{"formula": "In4GaB2P7", "sg": "Imm2", "xc": "MACE-MPA-0 (machine-learned potential)", "remark": "without LO-TO splitting", "top optical phonon [cm-1]": 546}
{"formula": "Mg3AuIn2", "sg": "P4/mmm", "xc": "MACE-MPA-0 (machine-learned potential)", "remark": "without LO-TO splitting", "top optical phonon [cm-1]": 218}
{"formula": "MgHg4Zn3S8", "sg": "P3m1", "xc": "PET-MAD-S 1.6 (machine-learned potential)", "remark": "without LO-TO splitting", "top optical phonon [cm-1]": 379}
{"formula": "BaMn2In2", "sg": "I4/mmm", "xc": "DFT (PBEsol)", "remark": "without LO-TO splitting", "top optical phonon [cm-1]": 166}
{"formula": "KScTe2", "sg": "R-3m", "xc": "HSE06 hybrid DFT", "remark": "without LO-TO splitting", "top optical phonon [cm-1]": 247}
{"formula": "C2H6Cl2SO", "sg": "P2_1", "case": "P = 4 GPa", "xc": "r²SCAN+D3(BJ)", "remark": "without LO-TO splitting", "top optical phonon [cm-1]": 3224}
{"formula": "NbNiMo4", "sg": "Cmmm", "xc": "DFT (PBEsol)", "remark": "without LO-TO splitting", "top optical phonon [cm-1]": 247}
{"formula": "YWAs3", "sg": "P2_1/m", "xc": "DFT (PBEsol)", "remark": "without LO-TO splitting", "top optical phonon [cm-1]": 295}
{"formula": "ZnAl4As4S", "sg": "R3m", "xc": "SG4", "remark": "without LO-TO splitting", "top optical phonon [cm-1]": 444}
{"formula": "Ta5Re3", "sg": "P4/mmm", "xc": "HSE06 hybrid DFT", "remark": "without LO-TO splitting", "top optical phonon [cm-1]": 224}
{"formula": "B5PAs2Sb2", "sg": "Imm2", "xc": "PET-OMAD-S (machine-learned potential)", "remark": "without LO-TO splitting", "top optical phonon [cm-1]": 696}
{"formula": "C12H6Se6", "sg": "C2/c", "case": "P = 2 GPa", "xc": "r²SCAN+D3(BJ)", "remark": "without LO-TO splitting", "top optical phonon [cm-1]": 3238}
{"formula": "ZrSn2PtSe8", "sg": "P2/m", "xc": "PET-OMat-S+D3(BJ) (machine-learned potential)", "remark": "without LO-TO splitting", "top optical phonon [cm-1]": 233}
{"formula": "palladium difluoride", "sg": "P4_2/mnm", "case": "lattice fixed to that of NiF2", "xc": "DFT (PBEsol)", "remark": "without LO-TO splitting", "top optical phonon [cm-1]": 668}
{"formula": "Ta5Mn4Ni", "sg": "P4/mmm", "xc": "PET-OMat-S (machine-learned potential)", "remark": "without LO-TO splitting", "top optical phonon [cm-1]": 285}
{"formula": "YMnRuGe2", "sg": "I-4m2", "xc": "MACE-MPA-0 (machine-learned potential)", "remark": "without LO-TO splitting", "top optical phonon [cm-1]": 249}